At the PET-OMAD-S (machine-learned potential) level, ZrRu2Ge2 (I4/mmm) shows an elastic constant C44 of 43.68 GPa, a highest zone-centre vibration of the computed cell of 308.9 cm⁻¹, a Poisson's ratio (Hill average) of 0.367, a longitudinal speed of sound in a polycrystal of 5.166 km/s, a transverse speed of sound in a polycrystal of 2.365 km/s and an elastic Debye temperature of 313.0 K.